DFT results

* Mg2O4Sn (space group Cmc21): PBEsol-1/2 band gap in PBEsol-1/2 4.95 eV